Computed values

1. GaAlP₂ (Pmc2₁, no. 26), +3.38% shear, axes [010] and [001]: GLLB-SC harmonic average of the effective mass of holes over crystal directions 0.384 m_0
2. ZrSiC₂ (P3m1, no. 156), under biaxial strain of +1.6% in the (0001) plane, other dimensions fixed: r²SCAN+D3(BJ)-ATM harmonic average of the effective mass of holes over crystal directions 1.460 m_0
3. LiAgF4 (P21/c): GGA-PBEsol (remark: doubtful) harmonic average of the effective mass of holes over crystal directions 4.368 m_0
4. TiSiO₄ (P2, no. 3): r²SCAN (remark: doubtful) harmonic average of the effective mass of holes over crystal directions 2.297 m_0